First-principles data

1. bare (0001)-oriented β-Si3N4 surface, band of the antisymmetric Si-N stretch of N bonded to three Si (mixed with the skeletal bend at Si bonded to three C and N; the higher in wavenumber of 2 such; one mode per cell) at the reacting site after the step SiMe3(NMe2) → SiMe3* + NMe2*, 1.5 nm² cell: GGA-PBEsol (remark: the product may have lower forms) mean length of the bonds involved in the stretch 1.754 angstrom
2. (101) surface of α-cristobalite SiO2 with 4.9 Q³ silanols/nm², band of the Si-O stretch of OH bonded to Si (mixed with the motion of the slab's own bonds; bend of OH bonded to Si; the higher in wavenumber of 2 such; one mode per cell) at the reacting site after the step O-HfI3* + H → O-HfI2* + HI (earlier: HfI4 binds at O-H and loses I as HI), 1.6 nm² cell: rev-vdW-DF2 (remark: the product may have lower forms) mean length of the bonds involved in the stretch 1.633 angstrom
3. bare Ru(0001), band of the symmetric C-H stretch of CH2 bonded to C and three Ru (one mode per cell) at the reacting site before the step Et* → CH2=CH2* + H* (earlier: Et is adsorbed alone), 1.0 nm² cell: r2SCAN+rVV10 mean length of the bonds involved in the stretch 1.152 angstrom, Cartesian force constant of the bonded pair projected onto the bond axis 17.4 eV/Å²
4. adsorbate-free GaN(10-10), band of the symmetric C-H stretch of CH3 bonded to Si (the lower in wavenumber of 2 such; one mode per cell) at the reacting site after the step SiMe3(NMe2) → SiMe3* + NMe2*, 1.0 nm² cell: rev-vdW-DF2 (remark: the product may have lower forms) mean length of the bonds involved in the stretch 1.108 angstrom
5. hydroxylated bixbyite In2O3(111), with 3.4 bridging OH per nm², band of the Hf-O stretch of O bonded to Hf and three In (mixed with the symmetric In-O stretch of O bonded to Hf and three In; one mode per cell) at the reacting site after the step O-H* + HfCl4 → O-HfCl3* + HCl, 1.8 nm² cell: GGA-PBEsol (remark: the product may have lower forms) mean length of the bonds involved in the stretch 1.944 angstrom
6. amorphous InGaZnO4 with a surface OH density of 6.9 nm⁻², band of the Ga-O stretch of OH bonded to Ga (one mode per cell) at the reacting site before the step O-SnMe3* + H2O → O-SnMe2(OH)* + CH4 (earlier: SnMe4 binds at O-H and loses Me as CH4), 1.2 nm² cell: rev-vdW-DF2 (remark: one small patch, and a learned potential made the glass) mean length of the bonds involved in the stretch 1.847 angstrom
7. bare (110)-oriented Mo, band of the C-H stretch of CH2 bonded to two Mo and O (the lower in wavenumber of 2 such; one mode per cell) at the reacting site after the step OMe* → H2C=O* + H* (earlier: OMe is adsorbed alone), 1.1 nm² cell: GGA-PBEsol (remark: the product may have lower forms) mean length of the bonds involved in the stretch 1.168 angstrom
8. hydroxylated m-HfO2(001) (7.6 μ-OH per nm²), band of the Hf-Cl stretch of Cl bonded to Hf (one mode per cell) at the reacting site after the step O-H* + (O)2HfCl2* → (O)3HfCl* + HCl (earlier: HfCl4 binds at O-H and loses Cl as HCl, then the grafted group loses Cl as HCl to another O-H; one surface proton had also moved), 1.1 nm² cell: r2SCAN+rVV10 (remark: the product may have lower forms) mean length of the bonds involved in the stretch 2.359 angstrom, Cartesian force constant of the bonded pair projected onto the bond axis 13.7 eV/Å², participation of the named motion in the band 77 %